Calculated properties

We ran vdW-DF3-opt2 on hcp Tl and found that its cell length a is 3.518 Å and its lattice parameter c is 5.562 Å. As measured, it has a = 3.46, c = 5.53 Å (hexagonal).
When orthorhombic Fe₇C₃ [Pnma] is calculated with r2SCAN+D4, the formation enthalpy is 0.17 eV/atom.